First-principles data

MACE-MPA-0 (machine-learned potential) predicts that trigonal Zr6ON (P312, #149) has a volume per atom of 18.2 Å³ per atom.

r2SCAN meta-GGA gives rhombohedral Au2Sn3 (10-11) (R-3c, #167) (5.9 Å film) a work function φ of 4.36 eV.

rev-vdW-DF2 predicts that Sr4HgPb2 (R-3m) (remark: doubtful: it includes the strain energy of another functional's geometry) has a heat of formation of -0.57 eV/atom.

r2SCAN+rVV10 gives the neutral point defect H_i in monoclinic Cd2Zn3Te5 (Cm, #8) (30-atom cell, from the pure elements) (remark: doubtful: it includes the strain energy of another functional's geometry) a defect formation enthalpy ΔHf of 1.96 eV.

BEEF-vdW predicts that the neutral point defect V_Ti (next to 4 Ni, 6 Si and 2 Ti) in monoclinic HfTi3Ni3Si5 (Pm, #6) (24-atom cell) has a density of states within about 0.4 eV of the Fermi energy of 0.638 states/eV per atom.

r2SCAN meta-GGA predicts that cubic HfIrSn (110) (F-43m, #216) (6.7 Å film) has a work function φ of 4.19 eV.

HISS predicts that monoclinic AgCdInS3 (010) (Cm, #8) (8.1 Å film) has an EA of 4.06 eV.

HISS predicts that a film, in (10-10) orientation, of TaCrGe (about 12 Å thick (on the ordered crystal's own axes), with Nb for the outermost Ta) (remark: doubtful) has a work function φ of 4.09 eV.

r2SCAN meta-GGA gives tetragonal Ti2Nb (001) (I4/mmm, #139) (8.7 Å film) a surface energy γ of 1.68 J/m².

DFT-LDA gives C14 TiCr2 a density of states within about 0.4 eV of the Fermi energy of 0.786 states/eV per atom.

r2SCAN meta-GGA predicts that orthorhombic Mg2ZnSi (Amm2, #38) has a density of states within about 0.2 eV of the Fermi energy of 0.259 states/eV per atom and a Fermi-surface average of vF of 9.159 10⁵ m/s.

DFT-LDA gives orthorhombic CuTiGe (010) (Pnma, #62) (5.7 Å film) a computed energy band gap of 0.00 eV.

rVV10 predicts that a 2D form of monoclinic Hf2ZrSn2S10 (Cm, #8) (2 layers) has a computed direct band gap of 1.024 eV.

GAM gives monoclinic Hf2Te3Se (Pm, #6) a density of states within about 0.4 eV of the Fermi energy of 0.224 states/eV per atom.

MACE-MPA-0 (machine-learned potential) predicts that orthorhombic TaW3 (100) (Immm, #71) (9.5 Å film) has a surface energy γ of 3.82 J/m².

r2SCAN+rVV10 gives tetragonal CuC4N6 (P4_2/mnm, #136) a unit-cell parameter a of 6.676 Å, a c-axis lattice parameter of 7.348 Å, a calculated density of 1.984 g/cm3, a mean NN distance of 1.262 Å and an average distance from Cu to its 4 nearest neighbors of 1.957 Å.

r2SCAN meta-GGA predicts that tetragonal CoPt3Ni2Cu2Al8 (I4mm, #107) has a density of states within about 0.4 eV of the Fermi energy of 0.273 states/eV per atom, a spin polarization P close to the Fermi level of 1.42 %, a largest single-site spin moment (m_max) of 1.338 μ_B and an enthalpy of mixing ΔH_mix from the P4mm end members Co2NiCuAl4 and Pt2NiCuAl4 of -16.87 meV/atom.

r2SCAN meta-GGA gives rhombohedral SnGe4Se4Te (R3m, #160) a heat of formation of -0.17 eV/atom.

r2SCAN meta-GGA gives rhombohedral In2Al2BAs5 (11-20) (R3m, #160) (8.0 Å film) a surface energy γ of 0.45 J/m².

DFT-LDA gives the (11-20) surface of CdHg3Se2Te2 (R3m) (6.7 Å film) (remark: doubtful: it includes the strain energy of another functional's geometry) a surface energy γ of 0.29 J/m².

r2SCAN meta-GGA predicts that a neutral Pb-on-Sn antisite in PbSn2Te3 (Immm) (30-atom cell) has an average nearest-neighbor outward relaxation at the defect site of 0.052 Å.

HSE06 hybrid DFT predicts that wurtzite-derived Mg2SbN3 (100) (15.4 Å film) has a valence band maximum below the vacuum level of 5.58 eV.

HSE12s predicts that the point defect Al_Sn (site 2 of 3) in triclinic Sn3SbBi3 (P-1, #2) (8.33% Al) has a density of states within about 0.4 eV of the Fermi energy of 0.441 states/eV per atom.

SCAN+rVV10 gives the neutral point defect v_V in hexagonal VNiP (P-62m, #189) (27-atom cell, from the pure elements) (remark: doubtful: it includes the strain energy of another functional's geometry) a defect formation enthalpy ΔHf of 1.21 eV.

HSE06 hybrid DFT predicts that tetragonal Hf4C3N (110) (P4/mmm, #123) (11.4 Å film) has a computed energy band gap of 0.00 eV.

r2SCAN+SOC predicts that the neutral point defect V_C (next to 2 Mo, 1 Nb and 3 Ti) in rhombohedral Ti4NbMo3C4 (R3m, #160) (24-atom cell, from the pure elements) (remark: doubtful: it includes the strain energy of another functional's geometry) has a defect formation enthalpy ΔHf of 2.08 eV.

MS-B86bl predicts that orthorhombic chromium diarsenide (010) (Cmc2_1, #36) (5.7 Å film) (remark: doubtful: the cells may be in different spin or electronic states, so their differences needn't come from the stated change) has a work function φ of 4.86 eV.

TM predicts that YNbSe4 (I41/a) has an average electron effective mass of 1.10 m_0.

HISS predicts that the point defect Co_Li (site 1 of 3) in rhombohedral Li7TaO6 (R3, #146) (1 in 14) (remark: doubtful) has a computed largest energy gap near the Fermi level of 3.438 eV.

DFT (PBEsol) gives the neutral point defect V_Zr (14-fold site) in hexagonal Zr2In (P6_3/mmc, #194) (36-atom cell) a density of states within about 0.4 eV of the Fermi energy of 0.984 states/eV per atom.

r2SCAN meta-GGA predicts that the point defect Au_Be in hexagonal NaBeP (P-6m2, #187) (1 in 12) has a unit-cell parameter a of 3.699 Å, a c-axis lattice parameter of 4.469 Å, an average nearest-neighbor distance at the 3-coordinate dopant site of 2.368 Å and a relative variation of the volume per atom of 2.230 %.

r2SCAN meta-GGA gives the point defect Al_Sn in monoclinic La3Ag4Sn2Ge2 (C2/m, #12) (1 in 6) a ΔE_sub of 0.62 eV.